Calculated properties

Formula & Space group & Case & Method & Remark & Electron effective mass [m0] \\
\hline
ordered AgGaS₁.₅Te₀.₅ & C2, #5 & - & r2SCAN & - & 0.15 \\
InGaAlSb3 & Cc & - & PBEsol & - & 0.02 \\
Sr₂CN₂ClBr & Cm, #8 & - & PBEsol & - & 0.44 \\
Pb₃MgS₄ & Amm2, #38 & - & r2SCAN & - & 0.22 \\
ordered Ga₀.₅Al₀.₅BN₂ & R3m, #160 & - & HLE17 & - & 0.46 \\
ordered Cs₀.₅Rb₀.₅MgCl₃ & Fm3̄m, #225 & - & LDA & - & 0.36 \\
ordered Si₀.₂₅Ge₀.₇₅SSe & P1, #1 & - & LDA & - & 0.71 \\
NaLu₂NbO₆ & R3, #146 & - & r2SCAN & doubtful & 3.06 \\
KLiSe & P-6m2 & - & r2SCAN & - & 0.32 \\
beta-SrCN₂ & - & at 4 GPa & PBEsol & - & 0.57 \\
NaBaAs & P6₃/mmc, #194 & - & r2SCAN & doubtful: the gap is so narrow that the bands may be inverted & 0.12 \\
Zn2PBr & I-42d & - & PBEsol & - & 0.15 \\
CaMn3O6 & R3 & - & r2SCAN & doubtful & 3.52 \\
LiCa₂AgF₆ & R3, #146 & - & PBEsol & - & 0.65 \\
Hf2ZrPtS8 & C2/m & - & mTASK & doubtful & 0.51 \\
TeSO₆ & R3̄, #148 & - & r2SCAN & - & 0.56 \\
MgSbSeSI & C2/m, #12 & - & LDA & - & 0.29 \\
ordered Cs₀.₅Rb₀.₅SnF₃ & Amm2, #38 & - & r2SCAN & doubtful & 1.33 \\
Ca₂SrI₆ & P6̄2m, #189 & - & PBEsol & - & 0.53 \\
Al₃AsSb₂ & P3m1, #156 & - & LDA & - & 0.09 \\
SrMg₂TeO₆ & R3̄, #148 & - & HSE06 & - & 0.42 \\
CsRbLi2Hg2S4 & Cmm2 & - & AM05 & - & 0.53 \\
AgCuCo2O4 & P-6m2 & - & HSE03 & - & 0.76 \\
Na₂SnF₆ & P3̄1m, #162 & - & rMS-RPBEl & - & 0.75 \\